PBE run on Ga2Al5 (R-3m), neutral nitrogen interstitial, 28-atom cell finished: DOS within ~0.4 eV of EF = 0.372 states/eV per atom
rev-vdW-DF2 run on NbMoB4 (P6/mmm), tungsten at the niobium position, 1 in 4 finished: DOS within ~0.4 eV of EF = 0.413 states/eV per atom
PBE run on ordered NbAs0.375P0.625 (Cm), neutral antisite phosphorus on the niobium sublattice (site 7 of 8), 32-atom cell finished: DOS within ~0.4 eV of EF = 0.382 states/eV per atom
rev-vdW-DF2 run on 1T-TiSe2 (P-3m1), neutral Se vacancy, under -3.6% of biaxial strain in the (0001) plane, 27-atom cell finished: DOS within ~0.4 eV of EF = 0.443 states/eV per atom